With DFT (r2SCAN), we obtain for orthorhombic TaNb14Pd (Cmmm, no. 65) a shear modulus G of 40.5 GPa, a Young modulus of 113 GPa, a Poisson's ratio of 0.40, a crystal density of 9.28 g cm⁻³, a bulk modulus of elasticity of 180 GPa and an A_U of 0.74.